Computed values

crystal & space group & case & theory & remark & result \\
\hline
ordered AgGaTe$_{1.5}$Se$_{0.5}$ & C2, monoclinic & hole-type charge carriers & r2SCAN+SOC & The undoped crystal's own electrons and holes change the coefficient by 10 μV/K or more up to 10¹⁸ per cm³ at 900 K, and the second set's often at heavier doping and lower temperature too. Those values hang on the gap, and on giving electrons and holes the same relaxation time. r2SCAN usually makes a gap too narrow. HSE06 gives these bands a gap of 1.11 eV & (S²σ/τ)_max at T = 300 K 5.6 ×10¹⁰ W/(m K² s); (S²σ/τ)_max at T = 600 K 19 ×10¹⁰ W/(m K² s); (S²σ/τ)_max at T = 900 K 32 ×10¹⁰ W/(m K² s) \\
cadmium tetraphosphide & P2$_1$/c, monoclinic & electron transport & r2SCAN+SOC & The undoped crystal's own electrons and holes change the coefficient by 10 μV/K or more up to 10¹⁸ per cm³ at 600 K and up to 10¹⁹ at 900 K, and the second set's often at heavier doping and lower temperature too. Those values hang on the gap, and on giving electrons and holes the same relaxation time. r2SCAN usually makes a gap too narrow. HSE06 gives these bands a gap of 1.03 eV & peak thermoelectric power factor per relaxation time at 300 K for a thermopower magnitude of 100 μV/K or more 8.0 ×10¹⁰ W/(m K² s) \\
KHgSb & P63/mmc & holes & HSE06+SOC & - & (S²σ/τ)_max at T = 300 K 13 ×10¹⁰ W/(m K² s); (S²σ/τ)_max at T = 600 K 25 ×10¹⁰ W/(m K² s); (S²σ/τ)_max at T = 900 K 37 ×10¹⁰ W/(m K² s) \\
K2ZnBr4 & P21 & holes & r2SCAN+SOC & - & (S²σ/τ)_max at T = 300 K 7.7 ×10¹⁰ W/(m K² s); (S²σ/τ)_max at T = 600 K 16 ×10¹⁰ W/(m K² s); (S²σ/τ)_max at T = 900 K 19 ×10¹⁰ W/(m K² s) \\
rubidium palladium hydride (Rb$_3$PdH$_5$) & P4/mbm, tetragonal & hole-type charge carriers & HSE06+SOC & - & (S²σ/τ)_max at T = 300 K 4.1 ×10¹⁰ W/(m K² s); (S²σ/τ)_max at T = 600 K 10 ×10¹⁰ W/(m K² s); (S²σ/τ)_max at T = 900 K 17 ×10¹⁰ W/(m K² s) \\
gallium(II) sulfide & P-6m2, hexagonal & electron transport & r2SCAN+SOC & - & (S²σ/τ)_max at T = 300 K 23 ×10¹⁰ W/(m K² s); (S²σ/τ)_max at T = 600 K 48 ×10¹⁰ W/(m K² s); (S²σ/τ)_max at T = 900 K 77 ×10¹⁰ W/(m K² s) \\
CuAlTeSe & Cc, monoclinic & electron transport & r2SCAN+SOC & - & (S²σ/τ)_max at T = 300 K 12 ×10¹⁰ W/(m K² s); (S²σ/τ)_max at T = 600 K 45 ×10¹⁰ W/(m K² s); (S²σ/τ)_max at T = 900 K 83 ×10¹⁰ W/(m K² s) \\
Ba-Ir-In compound BaIrIn$_4$ & Pmma, orthorhombic & hole-type charge carriers & r2SCAN+SOC & The undoped crystal's own electrons and holes change the coefficient by 10 μV/K or more up to 10²⁰ per cm³ at 300 K, up to 10²¹ at 600 K and up to 10²¹ at 900 K, and the second set's often at heavier doping and lower temperature too. Those values hang on the overlap, and on giving electrons and holes the same relaxation time. HSE06 gives these bands no gap & (S²σ/τ)_max at T = 300 K 1.1 ×10¹⁰ W/(m K² s); (S²σ/τ)_max at T = 600 K 3.4 ×10¹⁰ W/(m K² s); (S²σ/τ)_max at T = 900 K 4.9 ×10¹⁰ W/(m K² s) \\
Ba$_3$As$_2$P & P-62m, hexagonal & hole-type charge carriers & HSE06+SOC & - & peak thermoelectric power factor per relaxation time at 300 K for a thermopower magnitude of 100 μV/K or more 3.3 ×10¹⁰ W/(m K² s) \\
silver bismuth rhodium oxide (AgBi$_2$RhO$_6$) & R3, rhombohedral & hole-type charge carriers & HSE06+SOC & - & (S²σ/τ)_max at T = 300 K 22 ×10¹⁰ W/(m K² s); (S²σ/τ)_max at T = 600 K 38 ×10¹⁰ W/(m K² s); (S²σ/τ)_max at T = 900 K 42 ×10¹⁰ W/(m K² s) \\
Sr$_3$B$_2$N$_4$ & Pm-3m, cubic & hole-type charge carriers & HSE06+SOC & - & (S²σ/τ)_max at T = 300 K 10 ×10¹⁰ W/(m K² s); (S²σ/τ)_max at T = 600 K 25 ×10¹⁰ W/(m K² s); (S²σ/τ)_max at T = 900 K 35 ×10¹⁰ W/(m K² s) \\
ordered Cd$_{0.5}$Zn$_{0.5}$O & Pna2$_1$, orthorhombic & electron transport & HSE06+SOC & - & (S²σ/τ)_max at T = 300 K 1.8 ×10¹⁰ W/(m K² s); (S²σ/τ)_max at T = 600 K 5.0 ×10¹⁰ W/(m K² s); (S²σ/τ)_max at T = 900 K 9.1 ×10¹⁰ W/(m K² s) \\